With HSE06, we obtain for VWB4 (space group Pmmm) (remark: doubtful: it includes the strain energy of another functional's geometry) a ΔE<sub>mix</sub> vs. P6/mmm VB<sub>2</sub> and P6/mmm WB<sub>2</sub> of -2.763 meV per atom.